Relaxed structures from a DFT study of the gas-phase protolysis NiCp2 + CH3CH2OH → Ni(CH3CH2O)Cp + CpH

They can include metastable forms and fragments. Learned potentials proposed many of the starting structures.

A free molecule (7 C, 10 H, 1 Ni and 1 O atoms, triplet), relaxed in ωB97X-D3(BJ):
19
pbc="F F F"
Ni 0.709 -0.025 -0.603
C -1.141 -1.803 1.462
H -1.673 -2.477 2.153
H -0.775 -0.937 2.036
H -1.862 -1.437 0.712
C 0.017 -2.521 0.781
H -0.364 -3.403 0.23
H 0.717 -2.908 1.548
O 0.717 -1.696 -0.106
C 0.914 1.68 -1.901
H 1.409 1.634 -2.872
C 1.541 1.965 -0.653
H 2.6 2.172 -0.501
C 0.541 1.921 0.361
H 0.704 2.078 1.427
C -0.702 1.608 -0.259
H -1.657 1.482 0.25
C -0.472 1.46 -1.657
H -1.222 1.206 -2.406

The products' complex (12 C, 16 H, 1 Ni and 1 O atoms, triplet), relaxed in ωB97X-D3(BJ):
30
pbc="F F F"
Ni -0.361 0.163 -0.187
C 0.77 2.034 -0.008
H 1.858 2.059 0.048
C -0.129 1.935 1.089
H 0.145 1.883 2.143
C -1.458 1.932 0.568
H -2.375 1.85 1.152
C -1.375 2.008 -0.846
H -2.217 1.994 -1.539
C 0.005 2.061 -1.207
H 0.404 2.121 -2.219
C 3.404 -0.092 -0.804
H 4.314 0.507 -0.887
C 2.893 -0.674 0.486
H 2.735 0.088 1.269
C 1.621 -1.366 0.074
H 0.995 -1.973 0.73
C 1.457 -1.23 -1.271
H 0.665 -1.698 -1.858
C 2.57 -0.425 -1.811
H 2.682 -0.151 -2.862
C -2.934 -1.487 1.635
H -2.52 -0.598 2.14
H -4.013 -1.542 1.856
H -2.445 -2.376 2.064
C -2.674 -1.413 0.133
H -3.198 -0.528 -0.284
H -3.124 -2.3 -0.358
O -1.303 -1.378 -0.152
H 3.608 -1.405 0.908
